First-principles data

compound, space group, theory, long-wavelength limit of the optical refractive index n_∞, ion-clamped dielectric constant, 589 nm refractive index, long-wavelength birefringence, birefringence at 589 nm, V-number
monoclinic BaVF6, "C2/m, #12", r2SCAN+U shifted to the HSE06 gap, 1.61, 2.58, 1.62, 0.035, 0.037, 46
rhombohedral Rb2MnU3O12, "R-3m, #166", r2SCAN+U shifted to the HSE06 gap, 2.11, 4.46, 2.22, 0.069, 0.081, 13